DFT results

formula & symmetry & theory & result \\
\hline
orthorhombic In4 Mg1 Pd2 Sr1 & Immm, orthorhombic & DFT-r2SCAN & density of states N(E) averaged over approximately E$_F$ ± 0.4 eV 0.365 states/eV per atom; max. Γ phonon freq. (computed cell) 332.5 cm⁻¹; mixing enthalpy with respect to Immm SrMg$_5$Pd$_2$ and Immm SrIn$_5$Pd$_2$ -64.73 meV per atom \\
orthorhombic As1 Bi5 Nb5 Ta1 & Imm2, orthorhombic & rev-vdW-DF2 & density of states N(E) averaged over approximately E$_F$ ± 0.4 eV 0.440 states/eV per atom \\